DFT results

Task: estimate the PBEsol result for Hf2Ta3CN4 (space group Cm).
Answer: calculated band gap Eg 0.00 eV

Task: estimate the r2SCAN result for a (11-20)-oriented surface of Pt2CdSn intermetallic (space group P-6m2) (4.1 Å thick layer) (remark: doubtful: it includes the strain energy of another functional's geometry).
Answer: E_surf 1.08 J/m2